- single Mo adatom on F-terminated Si(111) (one F per surface Si atom): r²SCAN+rVV10 (remark: this method missed its lab check on metal adatoms; the adatom is metastable, as it's lower once it enters or rearranges the surface; functionals disagree on its spin; an idealized termination) adatom adsorption energy, E_ads = E(slab+atom) − E(slab) − E(atom) -1.986 eV
- AlN(101̄0) with adsorbed NH₂ (one per top Al) and H (one per top N), reaction N-H* + TiCl4 → N-TiCl3* + HCl (first ligand exchange), 0.93 nm² surface cell: ωB97M-V//r²SCAN+rVV10 (remark: r2SCAN+rVV10 missed its lab check on barriers; other bonds change too) forward reaction barrier from the adsorbed state 0.71 eV, transition-state energy relative to the separated reactants -1.04 eV, ΔE‡_rev (adsorbed products) 1.28 eV, energetic span δE, max(E_j − E_i) with state j after state i, desorption included 1.48 eV
- amorphous In-Zn-O with In:Zn = 1:5, O atom (bonded to 5 Zn; to 1 In and 3 Zn without the defect; 3.52 Å from the defect) at interstitial H (charge +1; as a hydroxyl; nearest metals Zn at 2.4 Å, Zn at 2.4 Å, Zn at 2.4 Å, Zn at 2.5 Å and Zn at 2.5 Å): HSE06 on r²SCAN geometries (remark: such values missed their lab check; a learned potential made the glass) electric quadrupole coupling constant C_Q of the O-17 nucleus -1.60 MHz
- amorphous Ga-Zn oxide (Ga:Zn = 1:5), O atom (bonded to 1 Ga and 3 Zn; 3.68 Å from the defect) at interstitial H (charge +1; as a hydroxyl; nearest metals Zn at 2.4 Å, Zn at 2.4 Å, Zn at 2.6 Å, Zn at 2.8 Å and Zn at 2.8 Å): LAK on r²SCAN geometries (remark: such values missed their lab check; a learned potential made the glass; includes a lasting rearrangement of the glass) electric quadrupole coupling constant C_Q of the O-17 nucleus 3.00 MHz